Calculated properties

gaseous BMe(NEt2)⁺, singlet, cation of: (diethylamido)(methyl)boron
functional: ωB97X-D3(BJ)
B-C distance (center to ligand): 1.505 Å
B-N distance: 1.322 Å
C-B-N angle: 179 degrees

gaseous [BMe2(SMe)]2
functional: PBE0-D3(BJ)
B-C distance (centre to ligand): 1.590 Å
B-S distance (centre to ligand): 1.995 Å
intrinsic atomic orbital charge on the central B: 0.03 e
Bader charge on the central B: 1.81 e
distance between the two central atoms: 2.665 Å

precursor complex in the gas-phase ligand metathesis of SiCl(CH3)3 with BH3 giving SiHCl(CH3)2 and BH2CH3, singlet
functional: ωB97X-D3(BJ)
B-C distance (bond that the reaction forms): 3.54 Å
B-C Mayer bond order (bond that the reaction forms): 0.00

gaseous BMe2(OSiMe3)
functional: PBE0-D3(BJ)
B-C distance (centre to ligand): 1.579 Å
B-O distance (centre to ligand): 1.359 Å
intrinsic atomic orbital charge on the central B: 0.50 e
Bader charge on the central B: 2.14 e

gaseous BMe2, name: dimethylboron
functional: ωB97X-D3(BJ)
B-C distance (center to ligand): 1.555 Å
C-B-C angle: 128 degrees

gaseous [BMe2(NH2)]2
functional: PBE0-D3(BJ)
B-C distance (centre to ligand): 1.600 Å
B-N distance (centre to ligand): 1.611 Å
intrinsic atomic orbital charge on the central B: 0.31 e
Bader charge on the central B: 2.05 e
distance between the two central atoms: 2.248 Å

gaseous B(vinyl)3⁻, doublet, anion of: trivinylborane
functional: ωB97X-D3(BJ)
B-C distance (center to ligand): 1.556 Å
C-B-C angle: 120 degrees

gaseous BMeCl, name: chloro(methyl)boron
functional: ωB97X-D3(BJ)
B-C distance: 1.554 Å
B-Cl distance: 1.732 Å
C-B-Cl angle: 125 degrees

transition state for gas-phase ligand exchange between Ir(CH2CHCH2)(CO)3 and BH3 to give IrH(CO)3 and BH2CH2CHCH2, singlet path
functional: ωB97X-D3(BJ)
B-C distance (forming bond): 2.75 Å
B-C Mayer bond order (forming bond): 0.08

gaseous [B(vinyl)Cl2]2
functional: PBE0-D3(BJ)
B-C distance (centre to ligand): 1.535 Å
B-Cl distance (centre to ligand): 1.752 Å
intrinsic atomic orbital charge on the central B: 0.20 e
Bader charge on the central B: 2.05 e
distance between the two central atoms: 3.810 Å

gaseous BEt2, name: diethylboron
functional: ωB97X-D3(BJ)
B-C distance (center to ligand): 1.557 Å
C-B-C angle: 128 degrees

gaseous BMe2(SH)
functional: PBE0-D3(BJ)
B-C distance (centre to ligand): 1.566 Å
B-S distance (centre to ligand): 1.796 Å
intrinsic atomic orbital charge on the central B: 0.20 e
Bader charge on the central B: 1.93 e